{"compound": "orthorhombic Fe6O13Pb4", "space_group": "Fmm2, no. 42", "method": "PBE+U", "unit-cell parameter a [Å]": 13.31, "b [Å]": 13.59, "lattice constant c [Å]": 9.501}
{"compound": "PbCdSe2", "space_group": "R3m", "method": "DFT-PBEsol", "unit-cell parameter a [Å]": 4.338, "lattice constant c [Å]": 24.26, "volumetric mass density [g/cm³]": 6.018, "mean distance to the closest neighbouring atom [Å]": 2.710}